Simulation summary

formula; system; theory; remark; result
a Si vacancy with added 3 H near the interface of nitrided SiO2 on 4H-SiC(11-20); 2.2 Å into the 4H-SiC from interface 1; HISS; "one site in one model; a nearby site is lower; a lower state of another sort isn't counted; not checked against measurements"; binding energy (positive if bound) relative to 3 free H atoms (Fermi level at the CBM of 4H-SiC) 11.61 eV
a Si vacancy with added 3 H near the interface of Si2N2O on Si(001); 3.5 Å into the Si from interface 1; HISS; "one site in one model; a nearby site is lower; a lower state of another sort isn't counted; a broken-symmetry spin state; includes a wider rearrangement of the stack; not checked against measurements"; binding energy relative to 3 atomic H (positive if bound), EF = E_VBM + Eg of Si 10.20 eV
a Ga vacancy with added 3 H near the interface of amorphous Al2O3 on β-Ga2O3(-201); 2.3 Å into the β-Ga2O3 from interface 1; DFT (r2SCAN); "one site in one model; not checked against measurements"; "binding energy (positive if bound) relative to 3 free H atoms (Fermi level at mid-gap of β-Ga2O3) 14.17 eV; binding energy (positive if bound) relative to 3 free H atoms (Fermi level at the CBM of β-Ga2O3) 9.64 eV"
a Ga vacancy with added 3 H near the interface of amorphous SiO2 on amorphous InGaZnO4; 2.6 Å into the amorphous InGaZnO4 from interface 1; HISS; "one site in one model; includes a wider rearrangement of the stack; not checked against measurements"; "energy released on binding 3 free H atoms at constant charge +1 13.04 eV; energy released on binding 3 free H atoms at constant charge 0 14.94 eV; EB (positive = exothermic binding) from 3 atomic H, midgap EF in a-InGaZnO4 14.21 eV; binding energy of 3 H relative to free atoms (positive = bound), with the Fermi level at the conduction band minimum of amorphous InGaZnO4 9.65 eV"
Ga-site vacancy with 3 H atoms added, near the interface of Al2O3 on (0001) GaN; Ga-face GaN(0001)/Al2O3, interface no. 1, 0.8 Å on the GaN side; hybrid DFT (HSE06); "one site in one model; the defect moves or rebonds away from this site; includes a wider rearrangement of the stack; not checked against measurements"; "energy released on binding 3 free H atoms at constant charge +3 10.17 eV; energy released on binding 3 free H atoms at constant charge +2 10.28 eV; energy released on binding 3 free H atoms at constant charge +1 12.67 eV; energy released on binding 3 free H atoms, EF at mid-gap of GaN 13.57 eV"